First-principles data

We ran r2SCAN+rVV10//rev-vdW-DF2 on the reaction Mo(CH2CHCH2)Cp(CO)2* → MoCp(CO)2* + CH2CHCH2* on Mo(321) precovered with 10.8 H per nm² (1.67 nm² cell) (remark: the same calculation in rev-vdW-DF2 missed its lab check on clean surfaces' barriers; an adsorbate's ring lies on the surface, and has nearly left its metal) and found that its transition-state energy relative to the adsorbed reactant is 0.74 eV.

When Ir(CH₂CHCH₂)₃* dissociation to Ir(CH₂CHCH₂)₂(CH₂CHCH)* + H* on CH₂CHCH₂/Ir(111) with 3.1 CH₂CHCH₂ species/nm² (1.61 nm² cell) is calculated with rev-vdW-DF2 (remark: this method missed its lab check on clean surfaces' barriers; the barrier may be far too high, as the path may not begin at the reactant's lowest pose), the transition-state energy relative to the adsorbed reactant is 0.55 eV.

We ran RPBE//rev-vdW-DF2 on the reaction Ru(chd)(CO)3* → Ru(chd)(CO)2* + CO* on Ru(10-15) (chd: 1,3-cyclohexadiene) (remark: the barrier may be far too high, as the path may not begin at the reactant's lowest pose; it probably has a faster way to split) and found that its transition-state energy relative to the adsorbed reactant is 0.61 eV.

When the splitting of surface-bound N₂H₄ into 2 surface-bound NH₂ fragments on rhodium(211) with a pre-existing chlorine coverage of 5.6 atoms per nm² (1.07 nm² cell) is calculated with RPBE//rev-vdW-DF2, the transition-state energy relative to the adsorbed reactant is 0.89 eV, the Ea of the reverse step, with the products adsorbed apart as the reference is 1.38 eV and the coverage-induced shift of the transition-state energy from its clean-surface value, both relative to the gas phase is 0.56 eV.